Simulation summary

Within r2SCAN+rVV10, a free-standing (001) film of 6 cation layers cut from polar orthorhombic (Pca21) Hf0.5Zr0.5O2 (polar axis c, Hf and Zr in alternate planes, with 1 H2O taken up on each face per 26 Å² cell, faces named by its polarization as cut) (remark: not checked against measurements; the film left that phase as it relaxed, and what it became depends on the search; sensitive to the arrangement of H; the k-mesh can miss a band edge) is found to have an ionization energy at the positive polar face of 6.99 eV, an ionization potential of the negatively polarized surface of 6.45 eV, an EA (positive polar face) of 2.50 eV, an electron affinity (EA) on the face with negative polarisation charge of 1.96 eV and a computed bandgap energy (counting any surface states) of 4.5 eV.

a freestanding (110)-oriented nonpolar Pbcn HfO₂ thin film with a thickness of 2 cation layers (4.9 x 5.7 x 5.2 Å reference cell for hkl, uncovered surfaces) was studied in r2SCAN+rVV10 (remark: not checked against measurements; the k-mesh can miss a band edge), where its ionisation energy I (mean of top and bottom faces) equals 7.06 eV, its mean of the top- and bottom-surface EAs equals 1.93 eV and its computed bandgap energy (counting any surface states) equals 5.1 eV.

an M-phase (P21/c) ZrO₂ (001) film with 6 layers of metal ions and vacuum on both sides (1 O replaced by 2 Cl apiece on each surface per 27 Å² cell) was studied in HSE06 on r2SCAN+rVV10 geometries (remark: not checked against measurements; the k-mesh can miss a band edge), where its ionisation energy I (mean of top and bottom faces) equals 9.00 eV, its mean of the top- and bottom-surface EAs equals 4.00 eV and its computed bandgap energy (counting any surface states) equals 5.0 eV.

brookite TiO₂(100) (Pbca, free-standing slab, 6 cation layers) (top and bottom surfaces each with 1 additional O bonded as peroxide per 28 Å² in-plane cell, indices in the 9.2 × 5.4 × 5.1 Å basis) was studied in r2SCAN+rVV10 (remark: the same calculation in HSE06 missed its lab check; the k-mesh can miss a band edge), where its ionisation energy I from bulk Ev (mean of top and bottom faces) equals 8.10 eV.